Simulation summary

DFT-PBEsol gives HfZr3O8 (C2/m) (at 16 GPa) (remark: doubtful) a harmonic mean of the directional hole effective masses of 0.690 m₀.
GLLB-SC predicts that Ba2ZrTiO6 (Fm-3m) (remark: doubtful) has a harmonic mean of the directional hole effective masses of 1.497 m₀.
DFT (LDA) predicts that Pb2SnTiO6 (R3m) (uniaxial strain ∥ [0001]: -0.8%) has a harmonic mean of the directional hole effective masses of 0.827 m₀.
vdW-DF-cx predicts that InAlO3 (R32) (remark: doubtful) has a harmonic mean of the directional hole effective masses of 1.892 m₀.
PW91 gives thallium tetrafluoroaluminate (TlAlF4) (I4/mcm) (biaxially strained by +1.5% in the (110) plane, cell otherwise fixed) a harmonic mean of the directional hole effective masses of 1.305 m₀.
DFT-PBEsol predicts that ordered Ge0.1875Si0.8125 (Cm) (biaxially strained by +1.6% in the (001) plane, cell otherwise fixed) has a harmonic mean of the directional hole effective masses of 0.181 m₀.
PBE+D3(BJ) gives CdSSe4 (Pmn21) (-0.8% uniaxial strain along [100]) a harmonic mean of the directional hole effective masses of 0.391 m₀, an elastic strain energy of 0.343 meV/atom and a uniaxial stress σ (positive in tension) of -0.390 GPa.
DFT-PBEsol gives MgZnAl4O8 (F-43m) (remark: doubtful) a harmonic mean of the directional hole effective masses of 1.055 m₀.
DFT-PBE predicts that a nanosheet of Ge2PtS3Se3 has a harmonic mean of the directional hole effective masses of 0.349 m₀.
DFT-r2SCAN predicts that KSrHfBiO6 (F-43m) ((001) in-plane biaxial strain of +1.5%) (remark: doubtful) has a harmonic mean of the directional hole effective masses of 1.357 m₀.
DFT-r2SCAN predicts that Al2TaNbO8 (Pnc2) ((100) in-plane biaxial strain of +0.75%) has a harmonic mean of the directional hole effective masses of 1.489 m₀, an elastic strain energy of 1.413 meV/atom and an avg. in-plane stress (+ = tension) of 3.277 GPa.
DFT-PBE gives CaPbSn2O6 (Amm2) (remark: doubtful) a harmonic mean of the directional hole effective masses of 1.214 m₀.
DFT-PBEsol gives CsYCdN2 (P-4m2) (remark: doubtful: the gap is so narrow that the bands may be inverted) a harmonic mean of the directional hole effective masses of 1.596 m₀.
DFT-r2SCAN predicts that cubic BaTiO3 (Pm-3m) (+2.4% biaxial strain in the (001) plane, other dimensions held) (remark: doubtful) has a harmonic mean of the directional hole effective masses of 1.241 m₀.
PBE+D3(BJ) predicts that GaAl2P2As (Cm) has a harmonic mean of the directional hole effective masses of 0.264 m₀.
DFT-r2SCAN gives PbZnGeSe4 (I-4) a harmonic mean of the directional hole effective masses of 0.926 m₀.
DFT-PBEsol predicts that InGa2AlO6 (R3) (uniaxial strain ∥ [0001]: +1.5%) (remark: doubtful) has a harmonic mean of the directional hole effective masses of 1.593 m₀.
DFT-r2SCAN predicts that Cd5ZnS6 (Cm) has a harmonic mean of the directional hole effective masses of 0.362 m₀.
DFT-PBEsol predicts that Cd2Zn2STe3 (Cm) has a harmonic mean of the directional hole effective masses of 0.159 m₀.
r²SCAN+rVV10 gives ordered BeI1.25Br0.75 (P1) (at a pressure of 1.5 GPa) (remark: doubtful) a harmonic mean of the directional hole effective masses of 1.785 m₀.
DFT-PBEsol predicts that Rb2TaNbO6 (Pm) (at the lattice parameters of K2TaNbO6) (remark: doubtful) has a harmonic mean of the directional hole effective masses of 1.447 m₀.
DFT-r2SCAN gives cubic LaAlO3 (Pm-3m) (+3.38% shear strain between [001] and [110]) a harmonic mean of the directional hole effective masses of 0.951 m₀.
DFT-r2SCAN gives Al3P2As (Pmm2) ([001]–[100] shear strain: +3.6%) a harmonic mean of the directional hole effective masses of 0.339 m₀.
DFT-PBEsol predicts that Hf2ZrTiO8 (Pm) (+1.5% biaxial strain in the (010) plane) (remark: doubtful) has a harmonic mean of the directional hole effective masses of 1.240 m₀.
DFT (LDA) predicts that CdGe2I6 (P-3m1) has a harmonic mean of the directional hole effective masses of 0.984 m₀.
DFT-PBEsol gives Mg2GaIn3O8 (R-3m) a harmonic mean of the directional hole effective masses of 1.321 m₀.
DFT-PBEsol gives Zn5S3Se2 (R3m) a harmonic mean of the directional hole effective masses of 0.354 m₀.
TPSS gives Ba3AlPO7 (P63mc) a harmonic mean of the directional hole effective masses of 1.371 m₀.
r²SCAN+D3(BJ) gives ordered AlSe0.75S0.25 (P3m1) (biaxially strained by +2.4% in the (0001) plane, cell otherwise fixed) a harmonic mean of the directional hole effective masses of 0.577 m₀, an elastic strain energy of 10.85 meV/atom and an avg. in-plane stress (+ = tension) of 2.915 GPa.
DFT (LDA) gives RbCs3BrICl2 (P4/mmm) (remark: doubtful) a harmonic mean of the directional hole effective masses of 0.814 m₀.
mBJ gives wurtz-stannite Li2CdSnS4 (biaxially strained by +3% in the (010) plane, cell otherwise fixed) a harmonic mean of the directional hole effective masses of 1.020 m₀.
DFT (LDA) predicts that wurtzite CdS (P63mc) has a harmonic mean of the directional hole effective masses of 0.281 m₀. Measurements on CdS (P63mc) find a hole mass of 0.8 m_e (wurtzite).